Calculated properties

Task: estimate the r2SCAN+rVV10 result for polar orthorhombic (Pca21) Hf0.5Zr0.5O2 with Gd on 12.5% of the cation sites and Ta on 12.5% of the cation sites (σ = 0, Hf12Zr12Gd4Ta4O64 SQS (one configuration), homogeneous P reversal through P4_2/nmc) (remark: this method missed its lab check; real films switch at far lower fields).
Answer: ideal coercive field from the steepest point of the switching energy profile, forward 9.1 MV/cm and Ec (intrinsic, max. path slope, backward) 10.4 MV/cm

Q: What does r²SCAN give for polar orthorhombic (Pca21) Hf0.5Zr0.5O2 with La on 6.25% of the cation sites and compensating vacancies on 1.56% of the O sites (stress-free, one quasi-random Hf15Zr15La2O63 cell, uniform polarization reversal through the tetragonal structure) (remark: the same calculation in r2SCAN+rVV10 missed its lab check; the tetragonal structure is distorted; real films switch at far lower fields)?
A: The ideal coercive field from the steepest point of the switching energy profile, forward is 17.3 MV/cm and the Ec (intrinsic, max. path slope, backward) is 6.0 MV/cm.

Task: estimate the DFT-LDA result for polar orthorhombic (Pca21) Hf0.5Zr0.5O2 with Ce on 6.25% of the cation sites ((001) film with εxx = εyy = -3% in the film plane, one Hf15Zr15Ce2O64 SQS supercell, homogeneous reversal via space group Pbcm, O atoms traversing the cation planes) (remark: the same calculation in r2SCAN+rVV10 missed its lab check; real films switch at far lower fields).
Answer: ideal coercive field from the steepest point of the switching energy profile, forward 25.2 MV/cm and Ec (intrinsic, max. path slope, backward) 20.6 MV/cm

Q: What does GGA-PBEsol give for aluminum-doped HfO2 in the polar Pca2_1 phase, Al on 6.25% of cation sites with compensating V_O on 1.56% of O sites ((001) film with εxx = εyy = -1% in the film plane, one Hf30Al2O63 SQS supercell, homogeneous reversal via space group Pbcm, O atoms traversing the cation planes) (remark: the same calculation in r2SCAN+rVV10 missed its lab check; real films switch at far lower fields)?
A: The ideal coercive field from the steepest point of the switching energy profile, forward is 18.8 MV/cm and the Ec (intrinsic, max. path slope, backward) is 15.6 MV/cm.